CSi3 [Fmm2] | PBE | E_form: 0.24 eV/atom
ScBP2 [Amm2] | PBE (remark: doubtful: it includes the strain energy of another functional's geometry) | E_form: -0.44 eV/atom
SiSeCl2 [C2/m] | PBE (remark: doubtful: it includes the strain energy of another functional's geometry) | E_form: -0.20 eV/atom
Ba2Hf2P3Br3 [P-6m2] | PET-MAD-S 1.6 (machine-learned potential) | E_form: -1.44 eV/atom
KLiVF6 [F-43m] | PBEsol | E_form: -2.93 eV/atom
AgAu3O2 [R-3m] | r²SCAN+rVV10 | E_form: -0.04 eV/atom
ordered Ga0.5Al0.5P0.5Sb0.5 [Pmm2] | PBEsol | E_form: -0.23 eV/atom
TiHfCN [P4/mmm] | optB88-vdW | E_form: -1.62 eV/atom